Calculated properties

| compound | system | theory | shortest P-Ni distance [Å] | shortest P-Si distance [Å] | expansion normal to the boundary, relative to the clean one [Å] |
|---|---|---|---|---|---|
| P_Ni substitutional defect at the (111) twin boundary of MnP-type NiSi | 0.88 solute atoms/nm² | r²SCAN | 2.24 | 2.36 | 0.09 |